Simulation summary

Task: estimate the HISS+SOC result for the (100) IrGe surface (Pnma) (film thickness 11.1 Å).
Answer: workfunction 4.95 eV

Q: What does r2SCAN+D3(BJ) give for a neutral missing aluminum atom (site 1 of 2) in ordered Ga<sub>0.25</sub>Al<sub>0.75</sub>Sb (Pmm2) (32 atoms/cell) (remark: doubtful: the moment doesn't fit the electron count, so bands are partly filled on this k-mesh)?
A: The theoretical maximum bandgap in the neighbourhood of the Fermi energy is 0.657 eV and the theoretical energy gap between occupied and unoccupied states is 0.000 eV.

Task: estimate the PBEsol result for the (10-10) Y<sub>3</sub>IrAg<sub>2</sub> surface (P-3m1) (film thickness 8.6 Å).
Answer: workfunction 3.38 eV

Q: What does r2SCAN+D3(BJ) give for aluminum substituting for silicon in 1T-silicon ditelluride (4.17% Al-doped)?
A: The DOS within ~0.4 eV of E<sub>F</sub> is 0.433 states/eV per atom.